compound	space group	case	theory	remark	result
BeO	P4_2/mnm, No. 136	substitutional Fe impurity at the Be site, 1 out of 16	HSE06	doubtful: it includes the strain energy of another functional's geometry	substitution energy 4.07 eV
ZrPd14Sn	P4/mmm, No. 123	neutral vacant Pd site (site 3 of 5), pure-element reservoirs, 32-atom supercell	HSE06	doubtful: it includes the strain energy of another functional's geometry	formation energy 1.63 eV
Ag3PS4	Pmn2_1, No. 31	substitutional Bi impurity at the P site, 1 out of 4	HSE06	doubtful: it includes the strain energy of another functional's geometry	substitution energy 1.92 eV
MnFe4	I4/mmm, No. 139	-	PBEsol	-	density of states within about 0.2 eV of the Fermi level 1.039 states/eV per atom; spin polarisation near the Fermi level 45.04 %; largest spin moment on one atom 2.210 μB
Hg3As2Cl2	P-1	Se substituting for Cl, 1 in 10	r2SCAN+D4+SOC	doubtful: it includes the strain energy of another functional's geometry	substitution energy 1.41 eV
Rb4PbBr6	R-3c, No. 167	neutral vacant Rb site (6-fold site), pure-element reservoirs, 44-atom supercell	r²SCAN	-	formation energy 4.43 eV
WFePt2 (110) surface	P4/mmm, No. 123	slab thickness = 5.8 Å	HSEsol	doubtful: it includes the strain energy of another functional's geometry	surface energy 2.98 J/m2
SiSn	P2/m, No. 10	neutral vacant Si site (site 3 of 3), supercell of 24 atoms	r²SCAN	-	density of states within about 0.4 eV of the Fermi level 0.219 states/eV per atom
SrPd2In	R-3m, No. 166	neutral Sr self-interstitial, pure-element reservoirs, 32-atom supercell	HSE06	doubtful: it includes the strain energy of another functional's geometry	formation energy 1.53 eV
Ti5Se3S	Cm, No. 8	-	PET-OMAD-S (machine-learned potential)	-	shear modulus (Hill average) 51.05 GPa; Young's modulus (Hill average) 128.6 GPa; highest zone-centre vibration of the computed cell 351.9 cm⁻¹; energy of mixing from Ti5Se4 and Ti5S4 in the I4/m structure 1.660 meV/atom; Poisson's ratio (Hill average) 0.260; longitudinal speed of sound in a polycrystal 5.364 km/s
NaCrSe2 (11-20) surface	R3m, No. 160	slab thickness = 3.7 Å	SevenNet-0 (machine-learned potential)	-	surface energy 0.31 J/m2
K2CuBr3	Pnma, No. 62	substitutional I impurity at the Br site (site 1 of 3), 1 out of 24	PBEsol	-	substitution energy 0.50 eV
BiIn3Se6 (010) surface	P2_1/m, No. 11	slab thickness = 4.1 Å	LDA	doubtful: it includes the strain energy of another functional's geometry	surface energy 0.33 J/m2
BaSrSiO4	P2_1/m, No. 11	neutral vacant Ba site, supercell of 28 atoms	LDA	-	net spin moment of the cell 1.998 μB; largest spin moment on one atom 0.381 μB
NaInAs	P-1, No. 2	-	HSE06	-	lattice constant a 4.233 Å; lattice constant b 5.614 Å; lattice constant c 7.523 Å; density 4.345 g/cm³; mean distance to the nearest neighbour 2.796 Å; mean distance from As to its 7 nearest neighbours 2.933 Å
MgHf3N (110) surface	Cmcm, No. 63	slab thickness = 12.5 Å	PBEsol	-	theoretical band gap 0.00 eV
UB12	Fm-3m	(001) surface, 7.4 Å film	rVV10	-	density of states within about 0.2 eV of the Fermi level 0.584 states/eV per atom
β-InSe	-	substitutional Ta impurity at the Se site, 1 out of 16	rVV10	-	substitution energy 4.34 eV
zircon-type PrCrO4 (110) surface	-	slab thickness = 10.2 Å	PBEsol	-	mean distance to the nearest neighbour 1.801 Å; distance between the film's outermost nuclei 9.555 Å; shortest distance between two atoms 1.667 Å
Mg3Se2Te (010) surface	Cc, No. 9	slab thickness = 19.4 Å	HISS	-	ionization potential 6.92 eV
Ba3MnSb2O6 (10-10) surface	P-3m1, No. 164	slab thickness = 5.0 Å	PBEsol	-	surface energy 0.69 J/m2
ZrGeO4 (101) surface	I4_1/a, No. 88	slab thickness = 8.8 Å	LDA	-	ionization potential 6.24 eV
ZnHfN2	P3m1, No. 156	substitutional Ge impurity at the N site (6-fold site), 1 out of 18	optB86b-vdW	doubtful: it includes the strain energy of another functional's geometry	substitution energy 4.63 eV
Pt3Ni4	Immm	(010) surface, 3.6 Å film	r²SCAN	-	mean distance to the nearest neighbour 2.499 Å; distance between the film's outermost nuclei 2.056 Å; shortest distance between two atoms 2.495 Å